Simulation summary

We ran r2SCAN+rVV10 on a Cl atom (bonded to Ir of the surface; one of 4 alike) of intact adsorbed SnCl4 on pristine iridium (111) substrate (coverage 0.98 per nm²) (remark: partly dissociated, with a bond stretched by over 18%; at best metastable, as a reacted form is lower) and found that its Cl–Ir bond length to the surface is 2.37 Å and its height relative to the topmost heavy atom of the surface before adsorption is 2.4 Å.
When the reaction Ni(CH2CHCH2)(Cp)* → Ni(cyclo[CCHCHCHCH])(CH2CHCH2)* + H* on Ni/Si-terminated NiSi(111) precovered with 3.5 CH3 per nm² (1.16 nm² cell) is calculated with RPBE//rev-vdW-DF2 (remark: the barrier may be far too high, as the path may not begin at the reactant's lowest pose; the layer rearranges into a higher form than its reference, and a lower one may exist), the saddle-point energy with respect to the gaseous reactant is 2.05 eV.
We ran ωB97M-V//ωB97X-D3(BJ) on the product complex of the gas-phase abstraction Ni(tmeda)Cl2 + O → Ni(CH3N(CH2)CH2CH2N(CH3)CH3)Cl2 + OH (triplet; tmeda: tetramethylethylenediamine) (remark: not checked against measurements; spin-contaminated) and found that its ΔH_298 with respect to the isolated reactants is -131.5 kJ/mol.
We ran r2SCAN on HSE06 geometries on a Co_Mg center in rock-salt magnesium oxide (charge 0, spin 3/2, about D2h symmetry, nucleus: Mg with 6 O at 2.09 to 2.10 Å, 4.21 Å from the atom with the most spin, mean of 6 alike) and found that its ²⁵Mg nuclear quadrupole coupling constant is -0.28 MHz and its atomic spin population (Voronoi partitioning) is 0.004 electrons.
We ran r2SCAN+rVV10 on wurtzite AlN with Zn on 8.33% of the cation sites and Sn on 8.33% of the cation sites (stress-free, one quasi-random Al40Zn4Sn4N48 cell, lowest unconstrained path found for polarization reversal in 48 formula units) and found that its V_TS per cation is 22.10 Å3, its c/a ratio in the transition-state geometry is 1.615 and its calculated bandgap energy (at the transition state) is 2.49 eV.
When a Be_Ga center in β-gallium(III) oxide (tetrahedral Ga site, charge +1, no free-carrier scattering, 1e20 defects/cm³, 300 K, relaxation-time approximation) is calculated with PBEsol (partly with r2SCAN force constants) + T-matrix and Boltzmann transport (remark: the same calculation in r2SCAN missed its lab check on dopants that give free carriers; the defect's scattering is probably a little low), the phonon frequency at 50% cumulative lattice thermal conductivity is 2.0 THz and the cutoff phonon mean free path for 50% accumulation of κ_lat is 65 nm.
When vacancy-mediated migration of Hf in molybdenum disilicide (I4/mmm) (on Mo's site, paired with a vacancy of Mo) is calculated with optB86b-vdW on r2SCAN geometries (remark: not checked against measurements; may not be converged with the cell's size), the solute–vacancy binding energy (positive = attractive) is 0.09 eV.
When Ir on Cd's site in wurtzite CdSe (P63mc) is calculated with DFT-HSE06 (remark: a charge may not be stable), the q_max (stable charge states) is 2 e.